Calculated properties

Within DFT (r2SCAN), bromine trapped by the nickel vacancy in orthorhombic nickel monosilicide (NiSi) (space group Pnma, No. 62) (Br with 5 Ni and 3 Si neighbors, one Si leaving its site to form the antisite Si_Ni) is found to have a lowest of the three local vibrational mode energies of Br (host atoms fixed) of 18 meV, an intermediate ħω of the three localized Br modes in a rigid host lattice of 21 meV and an energy of the highest of the three local vibrational modes of Br in a frozen host lattice of 24 meV. Within DFT (r2SCAN), Br trapped at a vacancy of Ta in TaN (space group P-6m2) (Br next to 6 N and 7 Ta) is found to have a lowest of the three local vibrational mode energies of Br (host atoms fixed) of 23 meV, an intermediate ħω of the three localized Br modes in a rigid host lattice of 23 meV and an energy of the highest of the three local vibrational modes of Br in a frozen host lattice of 30 meV.